Relaxed structures from a DFT study of Ti substituting for Ru at the coincidence interface of RuAl(110) with O-terminated α-quartz SiO2(0001)

They can include metastable forms and reference structures, such as a clean host or a free molecule. Learned potentials proposed many of the starting structures, and made any amorphous part.

A periodic cell (Al66O72Ru65Si30Ti), relaxed in r2SCAN with the first 38 atoms held:
234
Lattice="0 8.4365 0 -14.9137 0 0 -0.4803 -0.4658 24.4985" pbc="T T T"
Si -7.204 1.386 21.048
Si -12.244 1.448 21.085
Si -4.684 5.603 21.059
Si -9.737 5.685 21.062
Si -2.287 1.564 21.209
Si -14.626 5.866 21.15
O -5.94 1.934 21.897
O -3.353 5.96 21.913
O -13.342 0.714 22.037
O -10.944 1.733 22.004
O -10.786 4.905 22.041
O -5.75 5.009 22.131
O -13.321 6.007 22.081
O -8.534 6.11 22.073
O -8.107 0.61 22.187
O -1.005 1.626 22.215
O -3.445 1.168 22.319
O -0.766 5.387 22.341
Al -2.356 5.418 23.339
Al -5.171 1.172 23.378
Al -14.395 1.254 23.397
Ru -10.044 3.383 23.498
Ru -6.549 3.363 23.513
Al -11.093 0.989 23.643
Al -8.234 5.227 23.639
Al -11.251 5.661 23.627
Ru -9.485 7.542 23.556
Ru -12.856 7.611 23.581
Ru -3.693 7.573 23.608
Al -8.305 1.555 23.715
Ru -0.801 3.388 23.709
Al -14.129 5.356 23.68
Ru -6.838 7.683 23.672
Al -2.236 1.227 23.808
Ru -3.743 3.349 23.796
Al -5.337 5.646 23.759
Ru -0.823 7.485 23.801
Ru -12.723 3.238 23.884
Ru -6.247 1.717 1.103
Ru -12.246 1.818 1.058
Ru -3.241 5.908 1.107
Ru -9.248 5.957 1.141
Ru -0.343 6.01 1.143
Ru -9.265 1.728 1.185
Ru -0.242 1.7 1.196
Ru -3.339 1.763 1.181
Al -7.773 3.843 1.162
Al -4.852 3.867 1.243
Ru -12.218 5.924 1.181
Ru -6.306 5.965 1.178
Al -10.743 8.05 1.161
Al -4.76 8.055 1.196
Al -1.736 3.819 1.29
Al -13.815 3.895 1.325
Al -10.638 3.874 1.316
Al -13.647 8.06 1.259
Al -7.783 8.067 1.254
Al -1.864 8.105 1.272
Al -13.684 1.725 3.326
Al -10.763 1.736 3.321
Al -7.741 1.717 3.292
Al -4.82 1.741 3.299
Al -1.787 1.725 3.292
Ru -12.227 3.841 3.349
Ru -3.295 3.833 3.294
Ru -6.303 3.856 3.291
Al -10.726 5.94 3.323
Al -4.756 5.945 3.264
Al -13.722 5.952 3.32
Al -7.797 5.965 3.31
Al -1.798 5.953 3.303
Ru -12.208 8.05 3.311
Ru -9.266 8.067 3.307
Ru -6.264 8.051 3.312
Ru -3.307 8.065 3.302
Ru -0.292 8.056 3.295
Ru -9.225 3.823 3.351
Ru -0.299 3.836 3.372
Ru -6.271 1.739 5.422
Ru -3.295 1.73 5.381
Ru -0.284 1.73 5.423
Al -7.734 3.842 5.442
Al -4.786 3.847 5.367
Al -1.839 3.837 5.404
Ru -0.313 5.941 5.425
Ru -6.262 5.953 5.391
Ru -3.28 5.961 5.392
Al -13.76 8.039 5.392
Al -10.703 8.051 5.409
Al -7.782 8.06 5.404
Al -4.77 8.066 5.41
Al -1.775 8.066 5.373
Ru -12.238 1.688 5.487
Ru -9.251 1.744 5.465
Al -13.669 3.834 5.464
Al -10.773 3.824 5.452
Ru -12.222 5.95 5.48
Ru -9.258 5.924 5.468
Al -1.816 1.744 7.447
Al -7.736 1.707 7.528
Al -4.734 1.742 7.518
Ru -0.339 3.834 7.468
Ru -3.351 3.864 7.49
Al -13.773 5.898 7.514
Al -7.72 5.982 7.477
Al -4.753 5.984 7.454
Ru -12.265 8.016 7.537
Ru -6.262 8.085 7.491
Ru -3.21 8.069 7.477
Al -10.783 1.714 7.571
Al -13.73 1.751 7.583
Ru -9.212 3.826 7.608
Ru -6.269 3.833 7.569
Al -10.74 5.915 7.588
Al -1.805 5.962 7.554
Ru -9.32 8.053 7.622
Ru -0.264 8.053 7.587
Ru -12.157 3.81 7.755
Al -1.863 3.974 9.441
Al -4.691 8.2 9.415
Al -14.021 3.791 9.516
Ru -9.27 1.663 9.602
Ru -6.192 5.967 9.592
Ru -9.123 6.058 9.605
Al -7.53 8.104 9.635
Ru -0.427 1.701 9.673
Ru -6.199 1.784 9.7
Ru -3.141 1.789 9.748
Al -4.74 3.835 9.677
Ru -7.756 3.917 9.677
Al -1.807 8.001 9.67
Ru -13.59 8.074 9.656
Ru -10.961 8.068 9.691
Ru -12.385 5.77 9.759
Ru -3.393 6.022 9.76
Ru -0.29 5.977 9.787
Ru -10.346 3.881 9.926
Ru -12.354 1.886 10.108
Al -7.765 1.959 11.508
Ti -12.3 3.884 11.452
Ru -9.162 7.951 11.488
Al -10.724 6.13 11.568
Al -4.857 6.745 11.607
Al -4.654 1.58 11.702
Al -1.517 2.591 11.712
Al -1.96 5.671 11.719
Al -14.129 1.105 11.773
Al -7.582 5.96 11.771
Al -10.422 1.756 11.89
Al -13.608 6.465 11.916
O -4.636 -0.017 12.655
O -2.264 3.994 12.655
O -7.602 4.583 12.835
O -14.49 8.012 12.816
O -8.902 2.419 12.884
O -13.472 4.599 12.881
O -11.952 6.701 12.917
O -6.259 6.704 12.88
O -14.935 2.385 12.971
O -10.405 0.42 13.114
O -4.541 2.673 13.063
O -1.817 6.635 13.158
Si -3.476 3.625 13.749
Si -8.403 3.659 13.825
Si -5.702 7.921 13.81
Si -14.092 3.478 13.893
Si -0.846 7.668 13.857
Si -11.222 7.749 13.95
O -1.692 0.531 14.346
O -6.798 0.56 14.3
O -4.184 4.962 14.317
O -9.653 4.412 14.543
O -12.92 2.661 14.691
O -12.354 0.09 14.801
O -14.989 4.328 14.922
O -2.73 2.882 14.978
O -7.451 3.027 14.982
O -10.229 6.953 14.956
O -4.962 7.322 15.111
O -15.051 7.01 15.153
Si -12.342 1.464 15.647
Si -2.12 1.52 15.564
Si -7.081 1.574 15.565
Si -9.675 5.604 15.65
Si -4.478 5.863 15.63
Si -14.662 5.62 15.85
O -10.835 1.763 16.154
O -13.094 5.671 16.214
O -8.176 5.828 16.216
O -5.726 1.691 16.423
O -0.792 1.886 16.393
O -3.094 6.041 16.438
O -8.307 1.027 16.468
O -3.202 0.871 16.574
O -5.625 5.23 16.584
O -13.262 1.223 16.946
O -10.629 5.163 16.877
Si -9.705 1.318 17.243
O -0.605 5.437 17.193
Si -7.062 5.411 17.324
Si -4.565 1.144 17.401
Si -12.105 5.421 17.47
Si -14.734 1.389 17.571
Si -2.146 5.545 17.64
O -10.122 -0.047 18.017
O -4.995 -0.249 18.076
O -7.464 4.041 18.088
O -2.603 4.085 18.124
O -0.369 -0.002 18.176
O -9.559 2.516 18.314
O -12.613 4.118 18.274
O -6.996 6.581 18.438
O -12.099 6.705 18.449
O -4.347 2.219 18.591
O -14.676 2.499 18.738
O -2.197 6.614 18.85
Si -8.565 3.482 19.15
Si -6.029 7.631 19.187
Si -11.097 7.766 19.157
Si -3.543 3.439 19.255
Si -13.644 3.56 19.384
Si -1.228 7.787 19.379
O -6.891 0.397 19.811
O -11.963 0.53 19.789
O -4.533 4.557 19.834
O -9.347 4.719 19.82
O -14.524 4.76 19.998
O -2.173 0.454 20.065
O -10.297 7.033 20.349
O -7.915 2.658 20.364
O -5.215 6.97 20.397
O -2.615 2.96 20.497
O -15.12 7.243 20.498
O -12.827 2.865 20.576

A periodic cell (Al66O72Ru65Si30Ti), relaxed in r2SCAN with the first 38 atoms held:
234
Lattice="0 8.4365 0 -14.9137 0 0 -0.4803 -0.4658 24.4985" pbc="T T T"
Si -7.204 1.386 21.048
Si -12.244 1.448 21.085
Si -4.684 5.603 21.059
Si -9.737 5.685 21.062
Si -2.287 1.564 21.209
Si -14.626 5.866 21.15
O -5.94 1.934 21.897
O -3.353 5.96 21.913
O -13.342 0.714 22.037
O -10.944 1.733 22.004
O -10.786 4.905 22.041
O -5.75 5.009 22.131
O -13.321 6.007 22.081
O -8.534 6.11 22.073
O -8.107 0.61 22.187
O -1.005 1.626 22.215
O -3.445 1.168 22.319
O -0.766 5.387 22.341
Al -2.356 5.418 23.339
Al -5.171 1.172 23.378
Al -14.395 1.254 23.397
Ru -10.044 3.383 23.498
Ru -6.549 3.363 23.513
Al -11.093 0.989 23.643
Al -8.234 5.227 23.639
Al -11.251 5.661 23.627
Ru -9.485 7.542 23.556
Ru -12.856 7.611 23.581
Ru -3.693 7.573 23.608
Al -8.305 1.555 23.715
Ru -0.801 3.388 23.709
Al -14.129 5.356 23.68
Ru -6.838 7.683 23.672
Al -2.236 1.227 23.808
Ru -3.743 3.349 23.796
Al -5.337 5.646 23.759
Ru -0.823 7.485 23.801
Ru -12.723 3.238 23.884
Ru -6.241 1.721 1.102
Ru -12.246 1.819 1.054
Ru -3.241 5.913 1.11
Ru -9.244 5.96 1.139
Ru -0.344 6.014 1.143
Ru -9.263 1.73 1.181
Ru -0.244 1.705 1.195
Ru -3.339 1.766 1.183
Al -7.768 3.844 1.163
Al -4.844 3.872 1.246
Ru -12.217 5.927 1.178
Ru -6.303 5.968 1.179
Al -10.741 8.052 1.158
Al -4.759 8.057 1.196
Al -1.739 3.824 1.293
Al -13.817 3.898 1.324
Al -10.636 3.877 1.315
Al -13.648 8.064 1.258
Al -7.78 8.07 1.256
Al -1.863 8.109 1.274
Al -13.688 1.734 3.316
Al -10.759 1.745 3.303
Al -7.728 1.722 3.279
Al -4.812 1.749 3.306
Al -1.794 1.733 3.29
Ru -9.217 3.829 3.346
Ru -3.29 3.843 3.311
Ru -12.23 3.852 3.343
Ru -6.293 3.862 3.293
Al -10.719 5.945 3.315
Al -13.728 5.962 3.313
Al -7.79 5.971 3.31
Al -4.753 5.951 3.269
Al -1.798 5.964 3.308
Ru -12.205 8.056 3.306
Ru -9.264 8.072 3.307
Ru -6.259 8.056 3.315
Ru -3.309 8.072 3.305
Ru -0.291 8.067 3.297
Ru -0.302 3.846 3.374
Ru -12.232 1.703 5.446
Ru -6.267 1.743 5.425
Ru -0.298 1.748 5.409
Ru -9.233 1.751 5.433
Ru -3.289 1.752 5.396
Al -10.768 3.832 5.434
Al -7.717 3.853 5.437
Al -4.787 3.858 5.389
Al -1.816 3.859 5.441
Ru -6.258 5.964 5.397
Ru -3.279 5.969 5.4
Ru -0.308 5.962 5.427
Al -13.749 8.057 5.395
Al -10.705 8.06 5.417
Al -7.78 8.064 5.408
Al -4.764 8.078 5.421
Al -1.787 8.081 5.372
Al -13.678 3.849 5.466
Ru -9.254 5.928 5.463
Ru -12.222 5.964 5.455
Al -10.726 1.708 7.477
Al -7.734 1.718 7.529
Al -13.755 1.755 7.498
Al -4.738 1.758 7.529
Al -1.801 1.778 7.48
Ru -3.343 3.878 7.511
Ru -0.296 3.862 7.523
Al -13.76 5.928 7.513
Al -7.726 5.987 7.489
Al -4.753 5.994 7.466
Ru -6.267 8.091 7.501
Ru -3.209 8.089 7.488
Ru -9.207 3.837 7.593
Ru -6.286 3.845 7.595
Al -10.737 5.93 7.553
Al -1.8 5.972 7.559
Ru -12.276 8.041 7.567
Ru -9.299 8.057 7.631
Ru -0.298 8.082 7.554
Ru -12.143 3.783 7.737
Al -4.697 8.211 9.424
Al -1.841 3.981 9.461
Ru -9.279 1.653 9.609
Ru -9.171 6.038 9.636
Ru -6.206 5.963 9.598
Ru -6.202 1.798 9.713
Ru -0.337 1.759 9.681
Al -13.934 3.905 9.661
Ru -7.823 3.902 9.701
Al -4.734 3.853 9.693
Ru -12.321 5.875 9.661
Ru -13.67 8.108 9.679
Ru -10.993 8.085 9.722
Al -7.539 8.094 9.658
Al -1.797 8.053 9.676
Ru -3.143 1.809 9.768
Ru -3.387 6.043 9.764
Ru -0.294 6.012 9.786
Ti -12.251 1.798 9.909
Ru -10.382 3.849 9.867
Al -7.775 1.853 11.528
Ru -12.179 3.54 11.503
Ru -9.277 7.902 11.461
Al -10.829 5.915 11.625
Al -4.868 6.75 11.61
Al -4.649 1.583 11.719
Al -1.537 2.569 11.723
Al -1.963 5.673 11.731
Al -7.578 5.964 11.761
Al -14.094 1.103 11.87
Al -13.618 6.267 11.924
Al -10.45 1.838 12.099
O -2.281 3.996 12.649
O -4.64 -0.021 12.662
O -13.616 4.603 12.82
O -7.624 4.59 12.823
O -14.505 8.001 12.832
O -8.857 2.384 12.932
O -11.977 6.624 12.944
O -6.278 6.713 12.887
O -15.008 2.35 13.004
O -10.395 0.342 13.118
O -4.556 2.677 13.077
O -1.828 6.628 13.171
Si -3.48 3.626 13.755
Si -8.371 3.66 13.844
Si -5.706 7.922 13.82
Si -14.124 3.473 13.865
Si -0.849 7.659 13.869
Si -11.256 7.698 13.956
O -6.791 0.572 14.308
O -4.188 4.963 14.326
O -1.714 0.509 14.369
O -9.632 4.388 14.564
O -12.981 2.668 14.725
O -12.368 0.092 14.779
O -15.007 4.32 14.925
O -2.733 2.878 14.977
O -7.4 3.049 14.991
O -10.261 6.917 14.972
O -4.969 7.32 15.119
O -15.063 7 15.171
Si -12.373 1.463 15.638
Si -2.126 1.516 15.571
Si -7.078 1.582 15.574
Si -4.479 5.863 15.64
Si -9.682 5.581 15.668
Si -14.671 5.603 15.851
O -10.864 1.765 16.151
O -13.099 5.662 16.217
O -8.185 5.831 16.231
O -8.333 1.048 16.443
O -0.804 1.887 16.407
O -3.098 6.041 16.449
O -5.742 1.679 16.46
O -3.212 0.877 16.585
O -5.629 5.231 16.593
O -13.275 1.187 16.946
O -10.635 5.136 16.892
Si -9.727 1.323 17.232
O -0.606 5.424 17.204
Si -7.066 5.409 17.333
Si -4.567 1.136 17.42
Si -12.114 5.41 17.473
Si -14.742 1.376 17.573
Si -2.146 5.536 17.646
O -10.13 -0.045 18.009
O -4.988 -0.263 18.088
O -7.469 4.036 18.091
O -2.614 4.075 18.12
O -0.387 -0.013 18.175
O -9.569 2.514 18.312
O -12.625 4.109 18.278
O -6.998 6.575 18.451
O -12.099 6.696 18.453
O -4.353 2.208 18.615
O -14.675 2.478 18.75
O -2.2 6.596 18.865
Si -8.573 3.476 19.15
Si -6.03 7.626 19.194
Si -11.098 7.763 19.153
Si -3.546 3.435 19.26
Si -13.652 3.551 19.389
Si -1.236 7.778 19.383
O -6.891 0.398 19.811
O -11.962 0.528 19.791
O -4.534 4.558 19.835
O -9.35 4.716 19.823
O -14.531 4.753 20.004
O -2.179 0.448 20.071
O -10.293 7.033 20.346
O -7.922 2.654 20.364
O -5.221 6.973 20.41
O -2.613 2.962 20.502
O -15.121 7.244 20.502
O -12.829 2.866 20.583

A periodic cell (Al66O72Ru65Si30Ti), relaxed in r2SCAN with the first 38 atoms held:
234
Lattice="0 8.4365 0 -14.9137 0 0 -0.4803 -0.4658 24.4985" pbc="T T T"
Si -7.204 1.386 21.048
Si -12.244 1.448 21.085
Si -4.684 5.603 21.059
Si -9.737 5.685 21.062
Si -2.287 1.564 21.209
Si -14.626 5.866 21.15
O -5.94 1.934 21.897
O -3.353 5.96 21.913
O -13.342 0.714 22.037
O -10.944 1.733 22.004
O -10.786 4.905 22.041
O -5.75 5.009 22.131
O -13.321 6.007 22.081
O -8.534 6.11 22.073
O -8.107 0.61 22.187
O -1.005 1.626 22.215
O -3.445 1.168 22.319
O -0.766 5.387 22.341
Al -2.356 5.418 23.339
Al -5.171 1.172 23.378
Al -14.395 1.254 23.397
Ru -10.044 3.383 23.498
Ru -6.549 3.363 23.513
Al -11.093 0.989 23.643
Al -8.234 5.227 23.639
Al -11.251 5.661 23.627
Ru -9.485 7.542 23.556
Ru -12.856 7.611 23.581
Ru -3.693 7.573 23.608
Al -8.305 1.555 23.715
Ru -0.801 3.388 23.709
Al -14.129 5.356 23.68
Ru -6.838 7.683 23.672
Al -2.236 1.227 23.808
Ru -3.743 3.349 23.796
Al -5.337 5.646 23.759
Ru -0.823 7.485 23.801
Ru -12.723 3.238 23.884
Ru -6.245 1.719 1.099
Ru -12.245 1.82 1.05
Ru -3.243 5.912 1.108
Ru -9.246 5.963 1.14
Ru -0.341 6.014 1.143
Ru -9.263 1.731 1.181
Ru -0.247 1.704 1.191
Ru -3.338 1.765 1.178
Al -7.772 3.846 1.164
Al -4.849 3.87 1.243
Ru -12.218 5.932 1.179
Ru -6.304 5.969 1.178
Al -10.739 8.052 1.161
Al -4.761 8.057 1.196
Al -1.739 3.824 1.289
Al -13.815 3.9 1.322
Al -10.637 3.881 1.314
Al -13.646 8.064 1.258
Al -7.784 8.07 1.26
Al -1.865 8.107 1.274
Al -13.697 1.735 3.295
Al -10.748 1.747 3.305
Al -7.743 1.725 3.283
Al -4.81 1.747 3.286
Al -1.792 1.729 3.291
Ru -12.228 3.85 3.342
Ru -9.223 3.838 3.343
Ru -3.291 3.839 3.3
Ru -6.296 3.858 3.288
Al -10.723 5.949 3.322
Al -4.761 5.947 3.272
Al -13.719 5.96 3.32
Al -7.791 5.972 3.308
Al -1.801 5.959 3.301
Ru -12.206 8.06 3.313
Ru -9.267 8.068 3.317
Ru -6.261 8.057 3.317
Ru -3.311 8.066 3.305
Ru -0.291 8.06 3.296
Ru -0.303 3.845 3.367
Ru -12.263 1.709 5.42
Ru -6.248 1.736 5.398
Ru -3.299 1.735 5.385
Ru -0.284 1.737 5.409
Ru -9.241 1.757 5.446
Al -10.767 3.845 5.43
Al -7.723 3.848 5.43
Al -1.825 3.839 5.419
Al -4.786 3.858 5.371
Ru -6.275 5.96 5.401
Ru -3.275 5.961 5.394
Ru -0.317 5.951 5.421
Al -13.753 8.045 5.402
Al -10.705 8.076 5.435
Al -7.783 8.075 5.423
Al -4.771 8.058 5.424
Al -1.781 8.074 5.371
Al -13.68 3.861 5.455
Ru -9.25 5.938 5.473
Ru -12.213 5.979 5.479
Al -10.838 1.776 7.416
Al -1.808 1.754 7.439
Al -4.75 5.986 7.447
Al -4.742 1.737 7.536
Al -7.67 1.758 7.458
Ru -0.313 3.837 7.496
Ru -3.345 3.854 7.495
Al -13.779 5.928 7.5
Al -7.731 5.988 7.516
Ru -6.275 8.083 7.515
Ru -3.208 8.071 7.484
Al -13.733 1.758 7.551
Ru -6.261 3.842 7.565
Ru -9.222 3.852 7.61
Al -10.717 5.971 7.585
Al -1.803 5.954 7.554
Ru -12.27 8.058 7.581
Ru -0.281 8.069 7.565
Ru -12.173 3.852 7.699
Ru -9.31 8.177 7.737
Al -1.858 3.95 9.443
Al -4.68 8.186 9.416
Ti -9.381 1.436 9.618
Al -13.97 3.792 9.61
Ru -6.175 5.886 9.6
Ru -0.407 1.699 9.666
Ru -6.232 1.767 9.744
Ru -7.797 3.811 9.685
Al -4.713 3.792 9.677
Ru -12.351 5.782 9.662
Ru -9.142 6.025 9.711
Ru -13.661 7.992 9.691
Al -7.428 7.987 9.726
Al -1.787 7.98 9.669
Ru -12.252 1.754 9.794
Ru -3.119 1.763 9.758
Ru -0.311 5.932 9.779
Ru -3.391 6.002 9.756
Ru -11.129 7.935 9.828
Ru -10.373 3.733 9.877
Ru -9.303 8.119 11.416
Ru -12.272 3.539 11.456
Al -7.779 1.966 11.609
Al -10.834 5.821 11.589
Al -4.857 6.746 11.599
Al -4.627 1.557 11.712
Al -1.458 2.589 11.731
Al -1.954 5.654 11.72
Al -7.526 5.851 11.712
Al -14.043 1.091 11.767
Al -13.601 6.251 11.925
Al -10.532 1.942 12.157
O -4.616 -0.032 12.675
O -2.251 3.984 12.656
O -6.305 6.753 12.826
O -14.441 7.998 12.802
O -13.53 4.637 12.883
O -11.886 6.615 12.927
O -14.911 2.364 12.962
O -8.904 2.466 12.988
O -7.708 4.723 13.009
O -10.425 0.406 13.119
O -4.535 2.67 13.058
O -1.792 6.646 13.132
Si -3.463 3.612 13.748
Si -0.8 7.665 13.832
Si -5.72 7.92 13.801
Si -14.055 3.467 13.876
Si -8.423 3.696 13.953
Si -11.226 7.708 13.953
O -1.654 0.521 14.344
O -6.794 0.586 14.291
O -4.178 4.949 14.316
O -12.934 2.646 14.742
O -9.7 4.361 14.696
O -12.352 0.055 14.802
O -14.973 4.289 14.928
O -10.189 6.946 14.943
O -2.722 2.862 14.973
O -7.417 3.044 15.044
O -15.029 6.982 15.129
O -5.011 7.29 15.102
Si -2.099 1.503 15.559
Si -7.07 1.567 15.586
Si -4.485 5.848 15.629
Si -12.349 1.434 15.655
Si -9.679 5.623 15.719
Si -14.657 5.593 15.836
O -10.836 1.73 16.154
O -13.09 5.659 16.226
O -8.165 5.841 16.245
O -5.714 1.66 16.439
O -0.786 1.88 16.405
O -3.104 6.048 16.435
O -8.306 1.01 16.469
O -3.189 0.851 16.563
O -5.619 5.207 16.595
O -13.257 1.173 16.959
O -10.624 5.252 16.968
Si -9.706 1.298 17.245
O -0.61 5.438 17.178
Si -7.049 5.403 17.343
Si -4.54 1.127 17.407
Si -12.13 5.443 17.506
Si -14.727 1.374 17.577
Si -2.147 5.548 17.631
O -10.128 -0.068 18.016
O -4.97 -0.262 18.09
O -7.464 4.033 18.099
O -2.606 4.088 18.116
O -0.378 -0.011 18.18
O -9.557 2.502 18.311
O -12.611 4.122 18.295
O -6.975 6.571 18.457
O -12.16 6.726 18.488
O -4.328 2.212 18.59
O -14.663 2.485 18.744
O -2.199 6.607 18.85
Si -8.572 3.474 19.153
Si -6.015 7.632 19.196
Si -11.111 7.765 19.162
Si -3.537 3.441 19.253
Si -13.647 3.555 19.396
Si -1.235 7.781 19.383
O -6.883 0.402 19.808
O -11.955 0.548 19.784
O -4.531 4.557 19.833
O -9.35 4.714 19.823
O -14.534 4.756 20.001
O -2.179 0.449 20.069
O -10.306 7.028 20.348
O -7.924 2.654 20.369
O -5.211 6.978 20.414
O -2.61 2.961 20.496
O -15.125 7.243 20.504
O -12.834 2.869 20.594

A periodic cell (Al66O72Ru65Si30Ti), relaxed in r2SCAN with the first 38 atoms held:
234
Lattice="0 8.4365 0 -14.9137 0 0 -0.4803 -0.4658 24.4985" pbc="T T T"
Si -7.204 1.386 21.048
Si -12.244 1.448 21.085
Si -4.684 5.603 21.059
Si -9.737 5.685 21.062
Si -2.287 1.564 21.209
Si -14.626 5.866 21.15
O -5.94 1.934 21.897
O -3.353 5.96 21.913
O -13.342 0.714 22.037
O -10.944 1.733 22.004
O -10.786 4.905 22.041
O -5.75 5.009 22.131
O -13.321 6.007 22.081
O -8.534 6.11 22.073
O -8.107 0.61 22.187
O -1.005 1.626 22.215
O -3.445 1.168 22.319
O -0.766 5.387 22.341
Al -2.356 5.418 23.339
Al -5.171 1.172 23.378
Al -14.395 1.254 23.397
Ru -10.044 3.383 23.498
Ru -6.549 3.363 23.513
Al -11.093 0.989 23.643
Al -8.234 5.227 23.639
Al -11.251 5.661 23.627
Ru -9.485 7.542 23.556
Ru -12.856 7.611 23.581
Ru -3.693 7.573 23.608
Al -8.305 1.555 23.715
Ru -0.801 3.388 23.709
Al -14.129 5.356 23.68
Ru -6.838 7.683 23.672
Al -2.236 1.227 23.808
Ru -3.743 3.349 23.796
Al -5.337 5.646 23.759
Ru -0.823 7.485 23.801
Ru -12.723 3.238 23.884
Ru -6.241 1.717 1.103
Ru -12.242 1.816 1.056
Ru -3.238 5.911 1.109
Ru -9.242 5.958 1.145
Ru -0.337 6.01 1.146
Ru -9.261 1.725 1.187
Ru -0.236 1.702 1.196
Ru -3.334 1.762 1.183
Al -7.768 3.841 1.163
Al -4.842 3.868 1.24
Ru -12.211 5.929 1.182
Ru -6.302 5.963 1.18
Al -10.738 8.049 1.159
Al -4.758 8.055 1.194
Al -1.736 3.82 1.289
Al -13.81 3.897 1.32
Al -10.632 3.876 1.314
Al -13.64 8.061 1.26
Al -7.779 8.067 1.257
Al -1.855 8.107 1.269
Al -13.677 1.728 3.333
Al -10.743 1.741 3.326
Al -7.739 1.717 3.299
Al -4.807 1.742 3.302
Al -1.78 1.73 3.295
Ru -12.221 3.84 3.34
Ru -9.214 3.828 3.344
Ru -3.287 3.836 3.302
Ru -6.286 3.853 3.284
Al -10.712 5.937 3.336
Al -4.754 5.948 3.272
Al -13.707 5.956 3.321
Al -7.788 5.964 3.324
Al -1.793 5.955 3.307
Ru -12.194 8.054 3.318
Ru -9.262 8.063 3.312
Ru -6.259 8.053 3.309
Ru -3.294 8.068 3.292
Ru -0.28 8.06 3.294
Ru -0.292 3.841 3.364
Ru -6.254 1.739 5.422
Ru -3.28 1.748 5.393
Ru -0.282 1.738 5.428
Al -13.669 3.842 5.444
Al -10.768 3.827 5.417
Al -7.699 3.839 5.412
Al -1.809 3.849 5.414
Al -4.786 3.856 5.378
Ru -6.255 5.963 5.408
Ru -3.274 5.963 5.397
Ru -0.295 5.954 5.418
Al -10.68 8.049 5.433
Al -13.737 8.053 5.393
Al -7.789 8.062 5.406
Al -4.737 8.071 5.378
Al -1.769 8.074 5.362
Ru -12.214 1.692 5.49
Ru -9.242 1.741 5.484
Ru -9.239 5.914 5.509
Ru -12.205 5.964 5.488
Ru -6.214 8.088 7.432
Al -7.704 1.714 7.536
Al -4.734 1.776 7.548
Al -1.8 1.765 7.49
Ru -9.222 3.79 7.542
Ru -0.292 3.848 7.49
Ru -3.324 3.872 7.487
Al -13.755 5.918 7.518
Al -7.721 5.997 7.535
Al -4.741 5.98 7.496
Al -1.773 5.971 7.528
Ru -3.196 8.089 7.46
Al -10.74 1.715 7.623
Al -13.714 1.763 7.559
Ru -6.28 3.859 7.583
Al -10.699 5.916 7.628
Ru -12.242 8.024 7.566
Ru -0.261 8.077 7.557
Ru -12.153 3.818 7.689
Ru -9.302 8.048 7.717
Al -1.826 3.936 9.436
Al -4.683 8.211 9.389
Al -7.453 8.13 9.451
Al -13.918 3.866 9.593
Ru -7.91 4.03 9.603
Ru -0.345 1.751 9.676
Al -4.723 3.863 9.657
Ru -12.327 5.889 9.672
Ru -6.185 5.997 9.675
Ru -3.284 6.028 9.69
Ru -13.623 8.085 9.656
Ru -11.048 8.117 9.726
Al -1.763 8.063 9.654
Ru -9.144 1.581 9.833
Ru -6.247 1.839 9.776
Ru -3.169 1.783 9.786
Ru -10.47 3.918 9.762
Ru -0.295 5.981 9.767
Ru -12.255 1.83 9.862
Ru -9.116 6.285 10.051
Ru -12.3 3.623 11.516
Al -4.682 6.679 11.495
Al -7.647 2.664 11.627
Al -10.917 5.771 11.646
Al -4.724 1.478 11.722
Al -1.53 2.537 11.713
Al -1.934 5.643 11.712
Ti -8.864 8.154 11.653
Al -14.04 1.164 11.794
Al -7.378 5.709 11.777
Al -10.505 1.972 11.94
Al -13.686 6.302 11.869
O -2.309 3.957 12.641
O -5.005 8.155 12.62
O -14.484 8.028 12.764
O -10.304 0.312 12.885
O -7.337 4.261 12.859
O -13.588 4.725 12.881
O -14.929 2.4 12.992
O -9.013 2.523 12.996
O -11.863 6.653 12.956
O -7.408 7.129 12.984
O -4.494 2.473 13.143
O -1.815 6.643 13.134
Si -3.494 3.553 13.746
Si -0.842 7.705 13.8
Si -6.173 7.885 13.76
Si -14.105 3.547 13.873
Si -11.202 7.806 13.883
Si -8.42 3.699 13.951
O -1.721 0.558 14.29
O -4.3 4.87 14.26
O -6.833 0.79 14.36
O -9.548 4.749 14.405
O -12.315 0.291 14.583
O -12.952 2.816 14.788
O -15.051 4.365 14.901
O -2.718 2.919 15.014
O -5.438 7.079 14.954
O -10.221 7.171 15.014
O -15.053 7.073 15.113
O -7.629 3.123 15.224
Si -2.143 1.514 15.54
Si -12.356 1.548 15.607
Si -4.669 5.779 15.556
Si -7.127 1.658 15.702
Si -9.682 5.791 15.66
Si -14.743 5.664 15.815
O -10.844 1.788 16.154
O -13.191 5.716 16.249
O -8.217 5.94 16.309
O -0.828 1.845 16.4
O -3.297 6.092 16.363
O -3.27 0.848 16.499
O -5.763 1.788 16.526
O -8.326 1.016 16.572
O -5.716 5.103 16.591
O -10.698 5.213 16.769
O -13.278 1.146 16.867
O -0.763 5.519 17.106
Si -9.76 1.308 17.279
Si -4.572 1.15 17.412
Si -12.154 5.428 17.446
Si -7.112 5.386 17.37
Si -14.729 1.356 17.544
Si -2.3 5.617 17.555
O -5.043 -0.256 18.034
O -10.184 -0.077 18
O -7.559 4.006 18.078
O -2.7 4.149 18.078
O -0.364 -0.021 18.176
O -12.604 4.096 18.237
O -9.649 2.485 18.377
O -6.971 6.517 18.51
O -12.121 6.668 18.479
O -4.282 2.172 18.626
O -14.641 2.483 18.696
O -2.304 6.685 18.772
Si -8.626 3.455 19.172
Si -6.022 7.623 19.196
Si -11.128 7.744 19.169
Si -3.535 3.446 19.258
Si -13.631 3.552 19.365
Si -1.268 7.78 19.352
O -6.887 0.391 19.814
O -11.984 0.516 19.793
O -9.38 4.714 19.819
O -4.553 4.53 19.856
O -14.5 4.756 19.991
O -2.178 0.46 20.06
O -7.933 2.65 20.369
O -10.294 7.035 20.351
O -5.174 6.985 20.392
O -2.576 2.97 20.48
O -15.177 7.205 20.471
O -12.814 2.863 20.558
